First-principles data

Q: What does r2SCAN+rVV10 give for Ta2Pd3S8 [Pbam]?
A: The density is 6.01 g/cm³, the energy above competing phases is -4 meV/atom and the cohesive energy is 5.03 eV/atom.

Q: What does DFT (r2SCAN) give for BaLa8CoSi6O26 [P3]?
A: The net moment is 0.00 μB/atom.

Q: What does DFT (r2SCAN) give for ErCu4P2 [P42/mnm]?
A: The volume is 13.8 Å³/atom.

Task: estimate the hybrid DFT (HSE06) result for Bi3SeCl7 [P3m1].
Answer: computed band gap 3.24 eV